Simulation summary

Ca2MgAu4Ga3 in P-4m2
functional: LDA
density of states within about 0.2 eV of the Fermi energy: 0.445 states/eV per atom

SnGe in F-43m
functional: r2SCAN
density of states within about 0.2 eV of the Fermi energy: 0.015 states/eV per atom
energy relative to the Amm2 phase: -250.9 meV per atom

ScMnPb in P4/nmm, cell parameters taken from ScMnGe
functional: r2SCAN
density of states within about 0.2 eV of the Fermi energy: 0.566 states/eV per atom
DOS spin polarization near E_F: -43.63 %
highest spin moment of any atom: 3.773 Bohr magnetons

Zr3SnSi in Cmmm
functional: PBEsol
density of states within about 0.2 eV of the Fermi energy: 0.791 states/eV per atom

NbCu4 in R-3m
functional: HSE06
density of states within about 0.2 eV of the Fermi energy: 0.389 states/eV per atom

Ta2MoCrN4 in P-6m2
functional: PBEsol
density of states within about 0.2 eV of the Fermi energy: 0.425 states/eV per atom
polycrystalline shear modulus in the Voigt-Reuss-Hill approximation: 222.3 GPa
E_VRH: 552.1 GPa
second-order elastic constant C11: 613.2 GPa
second-order elastic constant C12: 196.1 GPa
second-order elastic constant C13: 202.8 GPa

PtCuAl6 in P-6m2
functional: r2SCAN
density of states within about 0.2 eV of the Fermi energy: 0.375 states/eV per atom

TaCoNiAl in F-43m
functional: BLYP
density of states within about 0.2 eV of the Fermi energy: 1.035 states/eV per atom
mean Fermi speed: 2.191 10⁵ m/s

TaZnGa2 in P4/mmm
functional: HSE06
density of states within about 0.2 eV of the Fermi energy: 0.460 states/eV per atom

NbW2Co4 in I4mm, cell parameters taken from NbW2Mo4
functional: WC
density of states within about 0.2 eV of the Fermi energy: 1.804 states/eV per atom
DOS spin polarization near E_F: -34.61 %
highest spin moment of any atom: 1.898 Bohr magnetons

2H-NbSe2 in P63/mmc, -1% uniaxial strain along [11-20]
functional: rVV10
density of states within about 0.2 eV of the Fermi energy: 1.000 states/eV per atom
energy difference ΔE with respect to the unstrained lattice: 0.796 meV per atom
uniaxial stress (+ tensile, − compressive): -1.145 GPa

Au5Ag4Bi in P3m1
functional: r2SCAN
density of states within about 0.2 eV of the Fermi energy: 0.300 states/eV per atom

Y4Au3Zn in P4/mmm
functional: HSE06
density of states within about 0.2 eV of the Fermi energy: 0.460 states/eV per atom

RhMoO5 in Amm2, at 2 GPa
functional: PBEsol
density of states within about 0.2 eV of the Fermi energy: 0.344 states/eV per atom

Fe2CrCSn in P4/mmm, +1% (001) biaxial strain
functional: r2SCAN+SOC
density of states within about 0.2 eV of the Fermi energy: 0.676 states/eV per atom
highest spin moment of any atom: 1.802 Bohr magnetons
maximum absolute m_orb over all atomic sites: 0.031 Bohr magnetons

MgSc2Fe in P4/mmm, -2% (001) biaxial strain
functional: LDA
remark: doubtful
density of states within about 0.2 eV of the Fermi energy: 0.512 states/eV per atom
mean Fermi speed: 3.818 10⁵ m/s

NbCoCu4 in F-43m, +3% biaxial strain in the (001) plane
functional: HSE06
remark: doubtful: the average over energy may be far from the value at the Fermi level itself, and can even change the other way
density of states within about 0.2 eV of the Fermi energy: 0.169 states/eV per atom

In4GaAs3Bi2 in Imm2
functional: BEEF-vdW
density of states within about 0.2 eV of the Fermi energy: 0.491 states/eV per atom

Ti3Cu2In3 in P-62m
functional: rVV10
density of states within about 0.2 eV of the Fermi energy: 0.886 states/eV per atom
DOS spin polarization near E_F: -18.77 %
highest spin moment of any atom: 0.125 Bohr magnetons

SrMoPO2 in P4/mmm, at 4 GPa
functional: HSE06
density of states within about 0.2 eV of the Fermi energy: 0.193 states/eV per atom

A15 V3Ge in Pm-3n, uniaxial ε_[110] = +1.5%, ε_⊥ = 0
functional: r2SCAN
density of states within about 0.2 eV of the Fermi energy: 1.395 states/eV per atom
energy difference ΔE with respect to the unstrained lattice: 2.107 meV per atom
uniaxial stress (+ tensile, − compressive): 3.805 GPa

Ta3MoN2 in P3m1, +1.5% (0001) biaxial strain
functional: r2SCAN+SOC
density of states within about 0.2 eV of the Fermi energy: 0.506 states/eV per atom
energy difference ΔE with respect to the unstrained lattice: 4.925 meV per atom
avg. in-plane stress (+ = tension): 4.067 GPa

ScSb in P4/mmm
functional: HSE06
remark: doubtful: it relaxed to a cell whose proportions differ from the given one's by over 8%
density of states within about 0.2 eV of the Fermi energy: 0.617 states/eV per atom
mean Fermi speed: 3.826 10⁵ m/s

VSnSe4 in C2/m
functional: rev-vdW-DF2
density of states within about 0.2 eV of the Fermi energy: 0.622 states/eV per atom
DOS spin polarization near E_F: 30.61 %
highest spin moment of any atom: 0.752 Bohr magnetons

Au7Co in Fm-3m, on the lattice of Ir7Co
functional: LDA (VWN)
density of states within about 0.2 eV of the Fermi energy: 0.789 states/eV per atom
DOS spin polarization near E_F: -59.13 %
highest spin moment of any atom: 1.094 Bohr magnetons

NiAgGa4 in P4/mmm, -3% uniaxial strain along [001], other dimensions held
functional: BEEF-vdW
density of states within about 0.2 eV of the Fermi energy: 0.389 states/eV per atom
uniaxial stress (+ tensile, − compressive): -2.568 GPa

Co2Fe2Ni3 in Cm
functional: r2SCAN
density of states within about 0.2 eV of the Fermi energy: 0.850 states/eV per atom
DOS spin polarization near E_F: -67.20 %
highest spin moment of any atom: 2.997 Bohr magnetons

HfH4 in C2/c, at 2 GPa
functional: WC
density of states within about 0.2 eV of the Fermi energy: 0.060 states/eV per atom

Fe7RhNi2 in P3m1
functional: LDA
remark: doubtful
density of states within about 0.2 eV of the Fermi energy: 1.364 states/eV per atom
DOS spin polarization near E_F: -6.79 %
highest spin moment of any atom: 2.205 Bohr magnetons

Fe7Cu in Fm-3m
functional: rVV10
density of states within about 0.2 eV of the Fermi energy: 1.304 states/eV per atom
DOS spin polarization near E_F: -29.31 %
highest spin moment of any atom: 2.473 Bohr magnetons

PdAu4Ag3 in I4/mmm, -1.2% (001) biaxial strain
functional: optB88-vdW
density of states within about 0.2 eV of the Fermi energy: 0.315 states/eV per atom

NbAlMo6 in P4/mmm, +3% (001) biaxial strain
functional: SCAN
density of states within about 0.2 eV of the Fermi energy: 0.964 states/eV per atom